The (100) facet of rhodium fluoride RhF3 (Pm-3m, cubic) was studied in r2SCAN meta-GGA (remark: perhaps lowered by a distortion), where its surface energy per unit area equals 0.70 J/m².
The (130) facet of mercury beryllium telluride HgBe4Te5 (I-4, tetragonal) was studied in r²SCAN+rVV10, where its surface energy per unit area equals 0.61 J/m².
Within r²SCAN+rVV10, a (132)-oriented Nb3W2Si3C surface (C2/m, monoclinic) is found to have a surface energy per unit area of 2.46 J/m².
Within DFT (PBEsol), the (100) facet of tantalum niobium oxide TaNb2O3 (P4/mmm, tetragonal) is found to have a surface energy per unit area of 1.79 J/m².
a (111)-oriented ordered MgIn0.2Al1.8Te4 surface (I-4, tetragonal) was studied in r²SCAN+rVV10 (remark: may be polar), where its surface energy per unit area equals 0.58 J/m².
Within r2SCAN meta-GGA, the (210) surface of LiAuAl2 (Fm-3m) is found to have a surface energy per unit area of 0.59 J/m².
The (012) facet of manganese silicide MnSi (Pnma, orthorhombic) was studied in r2SCAN meta-GGA, where its surface energy per unit area equals 1.65 J/m².
a (210)-oriented Ba2Si2Te surface (Fd-3m, cubic) was studied in r2SCAN meta-GGA (remark: perhaps lowered by a distortion), where its surface energy per unit area equals 0.30 J/m².
Within r2SCAN meta-GGA, the (001) facet of palladium tin telluride Pd5SnTe2 (I4/mmm, tetragonal) is found to have a surface energy per unit area of 0.17 J/m².
Within r²SCAN+rVV10, a (310)-oriented NaLi3TiTeSe3 surface (Pnma, orthorhombic) (remark: may be polar) is found to have a surface energy per unit area of 0.43 J/m².
Within r2SCAN meta-GGA, the (0001) surface of FeAu6HgBi4Sb12 (R-3) is found to have a surface energy per unit area of 0.53 J/m².
The (01-1) facet of manganese niobium nitride MnNb35N18 (P1, triclinic) was studied in r2SCAN meta-GGA, where its surface energy per unit area equals 2.63 J/m².
Within r2SCAN meta-GGA, the (311) facet of Lu6Pd16In7 intermetallic (Fm-3m, cubic) is found to have a surface energy per unit area of 1.32 J/m².
a (02-21)-oriented langasite-type Ca3Ga2Ge4O14 surface was studied in r2SCAN meta-GGA, where its surface energy per unit area equals 1.23 J/m².
Within r2SCAN meta-GGA, the (310) facet of calcium tin telluride Ca3SnTe4 (Pm-3m, cubic) is found to have a surface energy per unit area of 0.43 J/m².
Within r²SCAN+U, the (001) facet of copper magnesium oxide Cu2MgO4 (I41/amd, tetragonal) (remark: may be polar) is found to have a surface energy per unit area of 1.01 J/m².
a (201)-oriented GeTe surface (P213, cubic) was studied in r2SCAN meta-GGA, where its surface energy per unit area equals 0.26 J/m².
a (2-10)-oriented SiC2H4F4 surface (P-1, triclinic) was studied in r²SCAN+rVV10 (remark: perhaps lowered by a distortion), where its surface energy per unit area equals 0.07 J/m².
The (10-17) facet of lithium indium sulfide LiInS2 (R-3m, rhombohedral) was studied in r²SCAN+rVV10, where its surface energy per unit area equals 0.55 J/m².
The (101) facet of rhodium copper arsenide RhCuAs (Pnma, orthorhombic) was studied in r2SCAN meta-GGA, where its surface energy per unit area equals 0.98 J/m².
Within r2SCAN meta-GGA, the (31-1) facet of scandium hafnium boride Sc5Hf2B13 (Pm, monoclinic) is found to have a surface energy per unit area of 2.33 J/m².
Within r2SCAN meta-GGA, a (01-18)-oriented CuPt-ordered Ga0.5Al0.5As surface (R3m, rhombohedral) is found to have a surface energy per unit area of 0.79 J/m².
Within r²SCAN+U, the (11-2) facet of lanthanum nickel hafnium oxide La2NiHfO6 (P21/c, monoclinic) is found to have a surface energy per unit area of 1.28 J/m².
The (001) facet of Y3Pd2 intermetallic (P4/mbm, tetragonal) was studied in r2SCAN meta-GGA, where its surface energy per unit area equals 1.16 J/m².